First-principles data

the asymmetric 48.2° grain boundary (5 -7 1)/(-1 -1 1) (Σ15) in bcc W | LAK + Landauer transport (remark: the same calculation in r2SCAN missed its lab check) | ASR (area-specific resistance): 1.77 fΩ m² | mean electron reflection probability for incidence from the (5 7̄ 1) grain: 55.8 % | mean electron reflection probability for incidence from the (1̄ 1̄ 1) grain: 56.9 % | area-normalised Landauer conductance, G/A: 0.3178 ×10¹⁵ S/m²
bcc Ta(110) / L12 Al3Sc(111) junction, stack given from the bottom upwards, 23:6 matched surface cells, coherency strain up to 1.9%, azimuthal misorientation 9° between successive crystals' close-packed rows | PBEsol+SOC + Landauer transport (remark: the same calculation in r2SCAN missed its lab check on sharp joins of pure metals; an idealized interface) | ASR (area-specific resistance): 1.40 fΩ m² | electron reflection coefficient R (mean), bottom Ta side incidence: 77.8 % | R̄ for electrons incident from the upper Al₃Sc: 29.8 % | area-normalised Landauer conductance, G/A: 0.3848 ×10¹⁵ S/m²
Ni substituting for Si at the asymmetric 104° grain boundary (2 -3 5)/(-1 0 -1) in MnP-type NiSi, energetically preferred among the arrangements tried, N_antisite/A = 1.58 nm⁻² | LAK + Landauer transport (remark: the same calculation in r2SCAN missed its lab check on pure metals' clean boundaries; may depend on the cell's size; may not be converged) | ASR (area-specific resistance): 2.00 fΩ m² | mean electron reflection probability for incidence from the (2 3̄ 5) grain: 52.7 % | mean electron reflection probability for incidence from the (1̄ 0 1̄) grain: 56.0 % | area-normalised Landauer conductance, G/A: 0.2718 ×10¹⁵ S/m²
Σ17 (334)[1-10] symmetric tilt grain boundary in CsCl-type RuAl | PBEsol + Landauer transport (remark: the same calculation in r2SCAN missed its lab check on pure metals' clean boundaries) | ASR (area-specific resistance): 0.907 fΩ m² | average electron reflection coefficient: 55.6 % | area-normalised Landauer conductance, G/A: 0.6130 ×10¹⁵ S/m²